Simulation summary

Ge(100)-(2×1), with one H on each dimer atom, after replacing 6.3 H per nm² by Cl, 1.28 nm² cell by r2SCAN+rVV10 -> mean net atomic charge (Bader) before modification, surface Ge that gains 1 added Cl neighbors 0.31 e, mean net atomic charge (Bader) after modification, surface Ge with 1 added Cl neighbours 0.52 e, ⟨d(Ge–Ge)⟩ of the intact back bonds before modification for surface Ge bonded to 1 of the added Cl atoms 2.463 Å, ⟨d(Ge–Ge)⟩ of the intact back bonds after modification for surface Ge bonded to 1 of the added Cl atoms 2.472 Å
a rearranged form of amorphous SiO2 with free OH, after adsorbing 1.4 HF per nm², 1.45 nm² cell by r2SCAN+rVV10 (remark: a rebuilt layer, which a real surface needn't reach; one patch of a glass that a learned potential made) -> mean net atomic charge (Bader) before modification, surface O that gains 1 added H neighbors -1.68 e, mean net atomic charge (Bader) after modification, surface O with 1 added H neighbours -1.45 e, dbb(O–Si), mean over intact back bonds, before modification, surface O bonded to 1 added H 1.622 Å, mean bond distance from surface O carrying 1 added H to its back-bonded Si neighbours, intact bonds, after modification 1.610 Å